Calculations on CdZn2HgTe4 [I-4] with PBEsol yield an elastic constant C44 of 25.30 GPa, a Poisson's ratio (Hill average) of 0.322, a longitudinal speed of sound in a polycrystal of 3.321 km/s, a transverse speed of sound in a polycrystal of 1.703 km/s and an elastic Debye temperature of 180.8 K. Calculations on magnesium on the titanium site (MgTi) in trigonal TiRhAs [P31m, trigonal] (on 1 of 9 sublattice sites) with SevenNet-0 (machine-learned potential) yield a substitution energy of 0.46 eV. Calculations on tellurium on the antimony site (TeSb) (site 2 of 3) in triclinic ordered Ga0.75Al0.25As0.25Sb0.75 [P1, triclinic] (on 1 of 12 sublattice sites) with HSE06 (remark: doubtful) yield a substitution energy of 0.42 eV. With r2SCAN, we obtain for Sn6GeSi3 [R3m] a lattice constant a of 4.340 Å and a lattice constant c of 53.56 Å. Calculations on rhombohedral ordered Mg0.5Zn0.5S0.5Se0.5 [R3m, rhombohedral] with vdW-DF-cx (remark: doubtful: it includes the strain energy of another functional's geometry) yield an energy of formation of -1.07 eV/atom. With r2SCAN, we obtain for tetragonal W2CrPdN [P4/mmm, tetragonal] a density of states within about 0.4 eV of the Fermi level of 0.828 states/eV per atom. With PET-OMAD-S (machine-learned potential), we obtain for a neutral Ge vacancy in YRhAl4Ge2 [R-3m] (32-atom cell, from the pure elements) a defect formation energy of 2.12 eV. With r2SCAN+SOC, we obtain for tetragonal Pt5Zn [P4/mmm, tetragonal] an energy of formation of -0.19 eV/atom. With PBEsol, we obtain for copper on the zinc site (CuZn) in cubic TiNbZn4 [F-43m, cubic] (on 1 of 16 sublattice sites) a spin polarisation near the Fermi level of -11.31 %, a net spin moment of the cell of 2.573 μB and a largest spin moment on one atom of 0.343 μB. With HSE06, we obtain for the (11-20) surface of hexagonal NaBeP [P63/mmc, hexagonal] (5.5-Å-thick slab) a calculated band gap of 2.18 eV. With MS0, we obtain for the (0001) surface of hexagonal plutonium trichloride (PuCl3) [P63/m, hexagonal] (8.3-Å-thick slab) (remark: doubtful: it includes the strain energy of another functional's geometry) a surface energy of 0.04 J/m2. With LDA, we obtain for the (100) surface of tetragonal TiNb2Si2 [P4/mbm, tetragonal] (10.0-Å-thick slab) (remark: doubtful: it includes the strain energy of another functional's geometry) a surface energy of 3.13 J/m2. With rev-vdW-DF2, we obtain for monoclinic ordered Zr0.5Ti0.5Se1.5Te0.5 [Pm, monoclinic] a density of states within about 0.4 eV of the Fermi level of 0.343 states/eV per atom. Calculations on monoclinic ordered Sr1.5Ca0.5PtCuAl4 [Cm, monoclinic] with BEEF-vdW yield a density of states within about 0.4 eV of the Fermi level of 0.430 states/eV per atom. With HSE06, we obtain for monoclinic ordered Ba1.5Sr0.5CuAsO [Pm, monoclinic] an energy of formation of -1.50 eV/atom. With SevenNet-0 (machine-learned potential), we obtain for cubic ordered AlAs0.75P0.25 [Pm-3m, cubic] a bulk modulus of 84 GPa. With HSE12, we obtain for orthorhombic CrIr5 [Cmmm, orthorhombic] a density of states within about 0.2 eV of the Fermi level of 0.471 states/eV per atom, a spin polarisation near the Fermi level of 32.12 % and a largest spin moment on one atom of 2.963 μB. Calculations on Co substituting for Au (site 2 of 2) in ScAuO3 [Cmmm] (1 in 6) with PBEsol yield a net spin moment of the cell of 2 μB and a largest spin moment on one atom of 1.607 μB. Calculations on a neutral cobalt antisite on the nickel site (CoNi) in tetragonal Co2PtNi [P4/mmm, tetragonal] (32-atom host supercell, chemical potentials taken from the elemental phases) with r2SCAN yield a defect formation energy of 0.18 eV. With PET-MAD-S 1.6 (machine-learned potential), we obtain for the (11-20) surface of hexagonal Ru5Rh [P-6m2, hexagonal] (6.7-Å-thick slab) a surface energy of 3.36 J/m2. Calculations on the (11-20) surface of trigonal CsRhSe2 [P-3m1, trigonal] (5.8-Å-thick slab) with rev-vdW-DF2 yield a work function of 3.26 eV. With HSE06, we obtain for a (001)-oriented film of Co2Ni (~10 Å slab cut parallel to {100} of the cubic parent structure, with Fe occupying the outermost Co sites) a net moment of 1.76 μB/atom. Calculations on phosphorus on the oxygen site (PO) (next to 2 Ba and 2 La) in orthorhombic BaLa2O4 [Cmcm, orthorhombic] (doped with 12.5% phosphorus) with LDA yield a calculated gap between filled and empty levels of 0.000 eV. With HSEsol, we obtain for the (100) surface of LaRhNiSnAs [P4/nmm] (4.3 Å film) a calculated band gap of 0.00 eV.